First-principles data

NbN [P-6m2], interstitial O, most stable site, O next to 3 Nb and 6 N, O taken from O2 gas | RPBE on rescaled r2SCAN geometries (remark: not checked against measurements) | solution energy (without zero-point energy) 0.67 eV | solution energy (with zero-point energy from r2SCAN) 0.75 eV
amorphous In-Ga-Zn oxide (In:Ga:Zn = 1:4:1), Ga atom (bonded to 4 O; 2.38 Å from the defect) at interstitial H (charge +1; as a hydroxyl; nearest metals Ga at 2.4 Å, Ga at 2.4 Å, Ga at 2.8 Å, Zn at 2.9 Å and Ga at 3.0 Å) | r2SCAN (remark: not checked against measurements; a learned potential made the glass; without the cell's charged background, about 0.2 eV higher per unit of positive charge; with the core hole its sign may differ) | initial-state Ga 1s binding-energy shift (relative to its element's mean in the defect-free film) 0.58 eV | initial-state Ga 1s binding-energy shift (relative to the same atom without the defect) 0.18 eV
amorphous In-Ga-O with In:Ga = 2:1, O atom (bonded to 3 In; 3.21 Å from the defect) at interstitial H (charge +1; as a hydroxyl; nearest metals In at 2.5 Å, In at 2.6 Å, Ga at 2.6 Å, In at 3.0 Å and In at 3.3 Å) | LAK on r2SCAN geometries (remark: such values missed their lab check; a learned potential made the glass) | quadrupole coupling C_Q of ¹⁷O 4.85 MHz
amorphous Ga-Zn-O with Ga:Zn = 1:5, Ga atom (neighbours O at 1.81, 1.82 and 1.82 Å; H at 1.74 Å; nearest metal Ga at 3.03 Å; 1.74 Å from the defect) at an O vacancy holding one H (charge +1; as H on metal; the missing O was bonded to 2 Ga and 1 Zn; nearest metals Ga at 1.9 Å, Ga at 2.0 Å, Zn at 2.6 Å, Zn at 3.0 Å and Zn at 3.4 Å) | HSE06 ΔSCF on r2SCAN geometries (remark: not checked against measurements; a learned potential made the glass; without the cell's charged background, about 0.2 eV higher per unit of positive charge) | core-level Ga 2p binding-energy shift (relative to its element's mean in the defect-free film) 0.47 eV
amorphous In-Zn-O with In:Zn = 1:1, O atom (bonded to 2 In and 2 Zn; 3.49 Å from the defect) at an O vacancy holding two H (charge +2; as one H on metal and a hydroxyl; the missing O was bonded to 2 In and 2 Zn; nearest metals Zn at 1.9 Å, In at 2.1 Å, Zn at 2.6 Å, In at 3.0 Å and In at 3.6 Å) | r2SCAN (remark: not checked against measurements; a learned potential made the glass; without the cell's charged background, about 0.2 eV higher per unit of positive charge; with the core hole its sign may differ) | initial-state O 1s binding-energy shift (relative to its element's mean in the defect-free film) 0.02 eV | initial-state O 1s binding-energy shift (relative to the same atom without the defect) 0.01 eV
aqueous cleavage of the Si-Si bond of SiF2-Si on an edge of a ten-atom cage cut from silicon and capped with H, as on a (100) face (a cluster model of silicon) by acid hydrolysis with H3O⁺, 1 M etchant, 3 more waters treated explicitly, associative channel | ωB97M-V/SMD//B3LYP-D4 (remark: this method missed its lab check; probably too high, as the hydronium must stay beside the bond) | electronic energy of the reactant complex relative to the separated reactants -24.3 kJ/mol | electronic energy of the first intermediate relative to the separated reactants (adduct) -0.5 kJ/mol | electronic energy of the second transition state relative to the separated reactants (H transfer) 5.4 kJ/mol | electronic energy of the second intermediate relative to the separated reactants (adduct) 4.6 kJ/mol | electronic energy of the third intermediate relative to the separated reactants (with the bond broken and a new group on the center) 49.3 kJ/mol | electronic energy of the fourth transition state relative to the separated reactants (H transfer) 52.3 kJ/mol
monoclinic Ga2O3, cadmium dopant on a gallium site, Ga site with 6 O ligands, mean bond length 2.00 Å, net spin moment 2 μB when the charge is +1 and 1 μB when it is 0 | HISS (remark: such values missed their lab check) | emission width at 0 K (electron capture at charge +1) 0.57 eV
hydroxylated α-Al2O3(0001) (15.3 bridging OH/nm²), band of the bend of OH bonded to two Al (the highest in wavenumber of 3 such; one mode per cell) at the reacting site after the step O-H* + SiPh(OMe)3 → O-SiPh(OMe)2* + MeOH, lateral cell size 1.4 nm² | PBEsol (remark: such values missed their lab check in r2SCAN+rVV10; the product may have lower forms) | harmonic wavenumber 992 cm-1
amorphous HfO2 with 6.7 OH per nm², Cl atom (bonded to Si; accepting an H bond from O) of intact adsorbed SiMeCl3, coverage 0.84 per nm² | r2SCAN ΔSCF on r2SCAN+rVV10 geometries (remark: its lab check passed, but had no case like this; one small patch, and a learned potential made the glass; at best metastable, as a reacted form is lower; a bond of the surface opens) | core-level Cl 2p3/2 binding energy (from the vacuum level of the adsorbate-free surface, calibrated to one measured line) 204.33 eV
bare w-ZnO(10-10), surface Zn atom (bonded to 3 O, and to I of the adsorbate; 0.1 Å below the adsorbate-free surface's top heavy atom; one of 2 alike) beside reacted SiH2I2 (split into H2ISi (on O and Zn) and I (on Zn)), adsorption density 0.75 nm⁻² | PBEsol ΔSCF on r2SCAN+rVV10 geometries (remark: its lab check passed, but had no case like this; its calibration, in a metal, may not carry over; other products may be lower) | core-level Zn 2p3/2 binding energy (from the vacuum level of the adsorbate-free surface, calibrated to one measured line) 1026.75 eV
MoO2I2* dissociation to MoO2I* + I* on Zn/Mo(110) with 14.3 Zn atoms/nm², simulation cell of 1.12 nm² in the surface plane | RPBE//rev-vdW-DF2 (remark: an adsorbed state may be short-lived; it may split as it lands; the top lies below the separated reactants or products) | activation barrier from the adsorbed reactant -0.02 eV
reaction [Co(H3SiO4)(H2O)5]²⁺ ⇌ [Co(H3SiO4)(OH)(H2O)4]⁺ + H⁺ in aqueous solution, ligand, in any protonation state: silicate | LC-ωPBE-D3(BJ)/SMD//B3LYP-D4 with no outer waters and a literature proton hydration energy (remark: the same calculation in ωB97M-V/SMD missed its lab check; the method's mean absolute error on like measurements is 4.1 log units) | pKa at 25 °C -0.2
2H-MoTe2 (P63/mmc) with 6.25% of the Te atoms replaced by N (1.6×10²¹ cm⁻³), layered crystal in bulk form, neutral dopant superlattice, r2SCAN+rVV10 cell parameters of the undoped host, SOC excluded | HSE06 on r2SCAN+rVV10 geometries (remark: not checked against measurements) | shift on doping of the lowest level into which the conduction band edge splits 0.158 eV | spectral weight of the lowest level into which the conduction band edge splits 58 % | shift on doping of the second-lowest level into which the conduction band edge splits 0.371 eV | spectral weight of the second-lowest level into which the conduction band edge splits 8 %
amorphous In-Zn oxide (In:Zn = 1:5), Zn atom (bonded to 4 O; 2.66 Å from the defect) at interstitial H (charge -1; as H on metal; nearest metals In at 1.8 Å, Zn at 2.7 Å, In at 2.8 Å, Zn at 2.9 Å and Zn at 2.9 Å) | r2SCAN (remark: not checked against measurements; a learned potential made the glass; usually not the lowest form at this charge; includes a lasting rearrangement of the glass; without the cell's charged background, about 0.2 eV higher per unit of positive charge; with the core hole its sign may differ) | initial-state Zn 1s binding-energy shift (relative to its element's mean in the defect-free film) 0.04 eV | initial-state Zn 1s binding-energy shift (relative to the same atom without the defect) -0.06 eV
amorphous In-Ga-Zn-O (In:Ga:Zn = 1:1:2), O atom (bonded to 2 In and 2 Zn; to 2 In and 1 Zn without the defect; 2.41 Å from the defect) at interstitial H (charge -1; as H on metal; nearest metals Ga at 1.7 Å, Zn at 2.2 Å, In at 2.2 Å, Zn at 2.8 Å and In at 3.1 Å) | r2SCAN (remark: not checked against measurements; a learned potential made the glass; usually not the lowest form at this charge; without the cell's charged background, about 0.2 eV higher per unit of positive charge; with the core hole its sign may differ) | initial-state O 1s binding-energy shift (relative to its element's mean in the defect-free film) 0.09 eV | initial-state O 1s binding-energy shift (relative to the same atom without the defect) 0.22 eV
shorted MFM stack of RuAl(110)/o-Hf0.5Zr0.5O2(001) (Pca21)/RuAl(110), 8 cation planes thick, ordered alloy, CsCl-type RuAl strained to fit the film, abrupt single-domain model, polarization counted from cubic fluorite, with 1 O removed for each outermost cation at its top interface, polarized toward the top interface | LDA on r2SCAN+rVV10 geometries (remark: the same calculation in HSE06 missed its lab check; a band edge may be pinned at the Fermi level) | electron barrier (interface that the polarization points away from) 1.14 eV | electron barrier (interface that the polarization points toward) 0.25 eV | hole barrier (interface that the polarization points away from) 2.81 eV | hole barrier (interface that the polarization points toward) 3.70 eV